Computed values

We ran r2SCAN+U+rVV10 on Mn5 Na4 O10 (C2/m, No. 12) and found that its formation enthalpy is -2.0 eV/atom. When Mn1 Sb1 Te1 (P2_13, No. 198) is calculated with r2SCAN meta-GGA, the net spin moment is 1.3 μB per atom. When Li3 Ni2 O5 (C2, No. 5) is calculated with r2SCAN+U, the mass density is 4.46 g/cm3 and the energy above the lowest-energy combination of other phases is 28 meV atom⁻¹. When Hg2 Nb3 S6 Te1 (P-62m, No. 189) is calculated with r2SCAN meta-GGA, the atomic volume is 21 Å^3/atom. We ran r2SCAN meta-GGA on NaBiS2 (R-3m) and found that its mass density is 5.15 g/cm3, its energy above the lowest-energy combination of other phases is -95 meV atom⁻¹ and its crystal binding energy relative to isolated atoms is 3.20 eV/atom. We ran r2SCAN+rVV10 on Ba2 Bi1 Nb1 O6 (R-3, No. 148) and found that its formation enthalpy is -2.8 eV/atom. We ran r2SCAN meta-GGA on Ac2 Cu2 O5 (Pmmm, No. 47) and found that its formation enthalpy is -2.4 eV/atom. We ran DFT (PBE) on wurtzite-derived Zn2PN3 and found that its atomic volume is 11 Å^3/atom. We ran DFT (PBE) on PbVO3 (P4mm) and found that its net spin moment is 0.0 μB per atom. When Cl5 Nb1 (P-1, No. 2) is calculated with r2SCAN+rVV10, the mass density is 2.88 g/cm3, the energy above the lowest-energy combination of other phases is -195 meV atom⁻¹ and the crystal binding energy relative to isolated atoms is 3.80 eV/atom. In the lab, Cl5 Nb1 (C2/m) shows a density of 2.75 g/cm³ (298 K). When Ge2 Sc1 Ti1 (Amm2, No. 38) is calculated with r2SCAN meta-GGA, the mass density is 5.66 g/cm3, the energy above the lowest-energy combination of other phases is 63 meV atom⁻¹, the crystal binding energy relative to isolated atoms is 4.85 eV/atom and the DOS at E_F is 0.42 per eV per atom. We ran r2SCAN meta-GGA on O6 Rb2 Re1 Sc1 (P-31c, No. 163) and found that its net spin moment is 0.0 μB per atom.